Calculated properties

Formula & Space group & System & Theory & Remark & Result \\
\hline
SnGeSeTe & P4mm & - & PBEsol & without LO-TO splitting & highest-frequency Γ mode without LO–TO splitting 171 1/cm \\
tetragonal Pd-Co-Mn-Ni compound PdCo₂MnNi₄ & No. 115 & - & LDA (VWN) & - & theoretical E_gap 0.00 eV \\
tetragonal Ni-Rh-Al compound Ni₂RhAl₃ & No. 123 & - & PBE & without LO-TO splitting & highest-frequency Γ mode without LO–TO splitting 361 1/cm \\
rhombohedral In₂AlGaO₆ (indium aluminum gallium oxide) & No. 146 & -3% equibiaxial strain in (0001) & revPBE & - & total energy per atom referenced to zero strain 25.90 meV atom⁻¹; average in-plane stress (tensile positive) -12.65 GPa \\